{"formula": "amorphous HfO2 with 6.7 OH per nm²", "case": "reaction [C6H5O3P]H* + Hf(NMe2)4 → [C6H5O3P]Hf(NMe2)3* + HNMe2 (Hf(NMe2)4 = tetrakis(dimethylamido)hafnium) at a full inhibitor layer of phenylphosphonic acid (bound by PhPO3H2 + OH* → PC6H5O3* + H* + H2O; 3.3 per nm²), less one molecule per cell,, 1.19 nm² cell, gas at 10 Pa", "xc": "transition-state theory on r²SCAN+rVV10", "remark": "not checked against measurements; an upper limit; one patch of a glass that a learned potential made; the reference layer relaxed to a lower form; with estimated vibrations", "log10 of the reactive uptake coefficient at 250 °C": 0.0}
{"formula": "amorphous SiO2 with 4.1 OH per nm²", "case": "reaction O-[C3H9Si]* + Ir(MeCp)(chd) → O-Ir(chd)* + [C3H9Si]MeCp (Ir(MeCp)(chd) = (1,3-cyclohexadiene)(methylcyclopentadienyl)iridium) at a full inhibitor layer of (dimethylamino)trimethylsilane (bound by SiMe3(NMe2) + H* → SiC3H9* + C2H7N; 2.8 per nm²), 1.45 nm² cell", "xc": "HSE06-D3(BJ)//r²SCAN+rVV10", "remark": "not checked against measurements; from a constrained structure, not a true saddle; one patch of a glass that a learned potential made; the slab has a lower form", "ETS relative to the separated reactants [eV]": 4.01, "activation barrier relative to the adsorbed state [eV]": 4.69}
{"formula": "bare TiN(100) surface", "case": "bis(ethylcyclopentadienyl)ruthenium adsorbed on a full inhibitor layer of acetone (bound by acetone → C3H5O* + ½ H2; 3.4 per nm²), A = 1.78 nm² per cell", "xc": "transition-state theory on rev-vdW-DF2//r²SCAN+rVV10", "remark": "not checked against measurements; with estimated vibrations", "log10(k_des/s⁻¹) for molecular desorption at 150 °C": 12.3}